PET-OMAD-S+D3(BJ) (machine-learned potential) run on ordered W0.5Mo0.5S2 (space group P-6m2), +2% axial strain in the [11-20] direction finished: E_strain = 4.649 meV atom⁻¹, stress along the uniaxial loading direction (positive for tension) = 4.481 GPa
SevenNet-l3i5 (machine-learned potential) run on hexagonal-diamond germanium (space group P6_3/mmc), +1.2% biaxial strain parallel to (0001) finished: E_strain = 2.072 meV atom⁻¹, ⟨σ∥⟩ (tension positive) = 1.133 GPa
DFT (PBE) run on La2O3 (lanthana) (space group P6/mmm), +1% biaxial strain parallel to (0001) finished: E_strain = 2.486 meV atom⁻¹, ⟨σ∥⟩ (tension positive) = 1.679 GPa
PET-OMat-S (machine-learned potential) run on GaAlNAs (space group P3m1), +0.75% axial strain in the [0001] direction finished: E_strain = 0.349 meV atom⁻¹, stress along the uniaxial loading direction (positive for tension) = 0.857 GPa
PET-OMat-S+D3(BJ) (machine-learned potential) run on HfZrSi2O8 (space group I-4m2), +1% uniaxial strain along [001] finished: E_strain = 1.252 meV atom⁻¹, stress along the uniaxial loading direction (positive for tension) = 3.611 GPa
GFN1-xTB (tight binding) run on BN, sheet, +2.4% biaxial strain in its plane finished: E_strain = 33.40 meV atom⁻¹, mean in-plane 2D stress (positive = tensile) = 7.746 N/m
EAM (force field) run on TaW6 (space group Fmmm), +2% biaxial strain parallel to (010) finished: E_strain = 19.49 meV atom⁻¹, ⟨σ∥⟩ (tension positive) = 9.307 GPa
PET-OMAD-S (machine-learned potential) run on HfSnO4 (space group Cmmm), +1% biaxial strain parallel to (001) finished: E_strain = 2.474 meV atom⁻¹, ⟨σ∥⟩ (tension positive) = 3.178 GPa
r2SCAN meta-GGA run on GaAl3N4 (space group P-43m), +2% biaxial strain in the (001) plane, other dimensions held finished: E_strain = 11.40 meV atom⁻¹, ⟨σ∥⟩ (tension positive) = 8.511 GPa
Stillinger-Weber (force field) run on Cd4SSeTe2 (space group P3m1), +2% axial strain in the [0001] direction finished: E_strain = 2.766 meV atom⁻¹, stress along the uniaxial loading direction (positive for tension) = 1.480 GPa
DFT (PBEsol) run on NbZrO4 (space group P-4m2), +2.4% biaxial strain in the (001) plane, other dimensions held finished: E_strain = 22.52 meV atom⁻¹, ⟨σ∥⟩ (tension positive) = 13.86 GPa
SevenNet-0+D3(BJ) (machine-learned potential) run on α-calcium fluoride, +2% biaxial strain parallel to (001) finished: E_strain = 5.375 meV atom⁻¹, ⟨σ∥⟩ (tension positive) = 3.144 GPa
MACE-MPA-0+D3(BJ) (machine-learned potential) run on hexagonal H2CdO2, -1% biaxial strain parallel to (0001) finished: E_strain = 0.902 meV atom⁻¹, ⟨σ∥⟩ (tension positive) = -1.434 GPa
CHGNet 0.3.0 (machine-learned potential) run on SrNbO3 (space group Pnma), +2.4% shear strain between [010] and [100] finished: E_strain = 0.980 meV atom⁻¹, tangential stress = 0.937 GPa
CHGNet 0.3.0 (machine-learned potential) run on Li2HfWO6 (space group C2), -1.6% uniaxial strain along [001] finished: E_strain = 0.747 meV atom⁻¹, stress along the uniaxial loading direction (positive for tension) = -1.179 GPa
DFT (PBEsol) run on ZnTe (zinc telluride) (space group P6_422), +1.5% biaxial strain parallel to (0001) finished: E_strain = 2.802 meV atom⁻¹, ⟨σ∥⟩ (tension positive) = 1.252 GPa
PET-OMat-S (machine-learned potential) run on BaB6 (space group Pm-3m), +3% biaxial strain in the (111) plane finished: E_strain = 17.97 meV atom⁻¹, ⟨σ∥⟩ (tension positive) = 8.499 GPa
DFT (PBEsol) run on ordered Mg0.5Zn0.5O (space group P4/mmm), -1.5% axial strain in the [110] direction finished: E_strain = 1.490 meV atom⁻¹, stress along the uniaxial loading direction (positive for tension) = -3.244 GPa
DFT (PBEsol) run on ZnO (zinc oxide), (0001) plane strained biaxially by +3%, remaining dimensions unchanged finished: E_strain = 17.85 meV atom⁻¹, ⟨σ∥⟩ (tension positive) = 8.799 GPa
WC run on zinc-blende CdTe (space group F-43m), +2.4% uniaxial strain along [001] (remark: doubtful: it includes the strain energy of another functional's geometry) finished: E_strain = 0.953 meV atom⁻¹
GFN1-xTB (tight binding) run on IrCoNi2Si4 (space group Pm), +2.4% biaxial strain parallel to (001) (remark: doubtful: it relaxed to a cell whose proportions differ from the given one's by over 8%) finished: E_strain = 9.172 meV atom⁻¹, ⟨σ∥⟩ (tension positive) = 4.102 GPa
PET-OMat-S (machine-learned potential) run on TaSiC2 (space group P3m1), -1% biaxial strain parallel to (0001) finished: E_strain = 2.864 meV atom⁻¹, ⟨σ∥⟩ (tension positive) = -3.877 GPa
PET-OMat-S (machine-learned potential) run on Ni3AgCu2Sn2 (space group Pmm2), +3.6% biaxial strain in the (001) plane finished: E_strain = 14.84 meV atom⁻¹, ⟨σ∥⟩ (tension positive) = 4.534 GPa
PET-OMat-S (machine-learned potential) run on CuAgBr2 (space group R3m), -2% axial strain in the [0001] direction finished: E_strain = 1.117 meV atom⁻¹, stress along the uniaxial loading direction (positive for tension) = -0.664 GPa
DFT-LDA run on SnSi2Ge3 (space group I-4m2), +1% biaxial strain parallel to (001) finished: E_strain = 1.899 meV atom⁻¹, ⟨σ∥⟩ (tension positive) = 1.326 GPa
SevenNet-0+D3(BJ) (machine-learned potential) run on Li2ZrWO6 (space group R3), (0001) plane strained biaxially by -4.5%, remaining dimensions unchanged finished: E_strain = 39.52 meV atom⁻¹, ⟨σ∥⟩ (tension positive) = -13.76 GPa
SevenNet-l3i5 (machine-learned potential) run on Sc2AlGaO6 (space group R3), +2.4% biaxial strain parallel to (0001) finished: E_strain = 14.64 meV atom⁻¹, ⟨σ∥⟩ (tension positive) = 9.099 GPa
DFT (PBE) run on Pb2HfTiO6 (space group I4/m), +3% axial strain in the [100] direction finished: E_strain = 6.750 meV atom⁻¹, stress along the uniaxial loading direction (positive for tension) = 5.587 GPa
DFT-LDA run on ordered Sn0.5Ge0.5Te (space group R-3m), +1.2% biaxial strain parallel to (0001) finished: E_strain = 2.311 meV atom⁻¹, ⟨σ∥⟩ (tension positive) = 1.054 GPa
Stillinger-Weber (force field) run on CdZn5S6 (space group R3m), +2% axial strain in the [0001] direction finished: E_strain = 1.938 meV atom⁻¹, stress along the uniaxial loading direction (positive for tension) = 1.457 GPa
DFT-LDA run on CdSnO3 (space group C2/m), -1% biaxial strain in the (001) plane finished: E_strain = 1.359 meV atom⁻¹, ⟨σ∥⟩ (tension positive) = -1.451 GPa
PET-OMat-S (machine-learned potential) run on HfZrMo2N4 (space group P-6m2), -2% biaxial strain parallel to (0001) finished: E_strain = 16.30 meV atom⁻¹, ⟨σ∥⟩ (tension positive) = -12.34 GPa